Calculated properties

Task: estimate the DFT (r2SCAN) result for Li2BC11 in Pmm2.
Answer: B0 151 GPa

Q: What does DFT (r2SCAN) give for Hf4N5 (0 0 1) in I4/m?
A: The surface energy per unit area is 1.40 J/m².

Task: estimate the DFT (PBEsol) result for ScTi2B6 in P6/mmm.
Answer: ρ(300 K) for 8 nm × 8 nm wire 18.5 μΩ cm

Q: What does DFT (r2SCAN) give for AlGe2As (0 1 0) in Pmm2?
A: The VBM depth below vacuum is 4.76 eV.

Q: What does DFT (r2SCAN) give for In3SnO6 in Ia-3?
A: The minimum plasma energy over polarizations is 3.10 eV, the second-largest principal plasma energy ħω_p as a fraction of the largest is 1, the flat-surface absorptance averaged over the solar spectrum is 58 %, the daylight transmittance at a film thickness of 10 nm is 96 %, the plasmonic quality factor −ε1/ε2 at 633 nm is 0.00 and the reflectance R at λ = 633 nm is 2 %.

Task: estimate the DFT (r2SCAN) result for GdTaRu2 in Fm-3m.
Answer: G 65 GPa and elastic modulus (E) 175 GPa

Task: estimate the DFT (r2SCAN) result for Be2InGa3Sn2As8 in P2.
Answer: ΔHf -0.33 eV/atom

Q: What does DFT (r2SCAN) give for ZrTi5C3 in C2/m?
A: The intrinsic coherence length ξ0 from r²SCAN is 1008 nm, the clean-limit London penetration depth (r2SCAN) is 75 nm, the λep⟨(ħω)²⟩ with the r²SCAN functional is 532 meV², the logarithmic average phonon frequency ω_log in r2SCAN is 29.5 meV and the μ₀H_c(0 K) is 3 mT.